According to DFT-LDA, Ba3ZnN2O (space group P4/mmm) has a frequency of the lowest Γ-point optical mode (negative values denote imaginary frequencies) of 57.94 cm^-1.

At the DFT (PBEsol) level, Na2Ga2O2SSe (space group Pm) (+2% biaxial strain in the (001) plane) shows a frequency of the lowest Γ-point optical mode (negative values denote imaginary frequencies) of 71.80 cm^-1, a direction-averaged optical dielectric constant of 4.084 and a n_avg (long-wavelength limit, mean over directions) of 2.021.

According to HSE06 hybrid DFT, GaAgAu2 (space group #139) (lattice fixed to that of Pt2AgGa) has a frequency of the lowest Γ-point optical mode (negative values denote imaginary frequencies) of 87.85 cm^-1.

At the DFT (PBEsol) level, Zn2AuRu (space group #123) shows a frequency of the lowest Γ-point optical mode (negative values denote imaginary frequencies) of 101.4 cm^-1, a phonon-limited basal-plane resistivity at 300 K of 5.031 uOhm cm, a phonon-induced electrical resistivity in the c direction at 300 K of 11.96 uOhm cm, a λ of 0.141 and an average distance an electron travels between collisions at 300 K of 20.09 nm.

At the r2SCAN meta-GGA level, SrRhNi (space group Imma) shows a frequency of the lowest Γ-point optical mode (negative values denote imaginary frequencies) of 89.70 cm^-1.

According to DFT (PBEsol), Li4NF (space group #166) has a frequency of the lowest Γ-point optical mode (negative values denote imaginary frequencies) of -65.85 cm^-1.

At the DFT (PBEsol) level, Ca3WO6 (space group P21/c) shows a frequency of the lowest Γ-point optical mode (negative values denote imaginary frequencies) of 73.09 cm^-1.

At the HISS+SOC level, polonium(IV) oxide (space group #225) (under biaxial strain of +1% in the (001) plane) shows a frequency of the lowest Γ-point optical mode (negative values denote imaginary frequencies) of -164.9 cm^-1.

According to DFT (PBEsol), Al2InP3 (space group #119) (at p = 8 GPa) has a frequency of the lowest Γ-point optical mode (negative values denote imaginary frequencies) of 70.08 cm^-1, a lattice thermal conductivity at 300 K, averaged over x, y and z of 21.08 W/mK, a κ_L perpendicular to c at 300 K of 24.82 W/mK and a directionally averaged lattice thermal conductivity at 300 K without isotope scattering of 21.12 W/mK.

At the DFT (PBEsol) level, CdZn3Mg2Se4Te2 (space group #1) shows a frequency of the lowest Γ-point optical mode (negative values denote imaginary frequencies) of 42.03 cm^-1, a direction-averaged optical dielectric constant of 6.904 and a n_avg (long-wavelength limit, mean over directions) of 2.627.

According to PET-OMat-S+D3(BJ) (machine-learned potential), lithium aluminum disulfide (space group #156) has a frequency of the lowest Γ-point optical mode (negative values denote imaginary frequencies) of 150.5 cm^-1.

At the PET-MAD-S 1.6 (machine-learned potential) level, tungsten triselenide (space group #14) (remark: doubtful) shows a frequency of the lowest Γ-point optical mode (negative values denote imaginary frequencies) of 21.90 cm^-1.